Crystal  Symmetry  Method  Remark  Mixing energy relative to KAgCdSe<sub>2</sub> and KAgCdS<sub>2</sub> in the P2/c structure [meV per atom]
K2Ag2Cd2SeS3  P1  r²SCAN  doubtful: the cell and its end members may not have kept one structure  1.227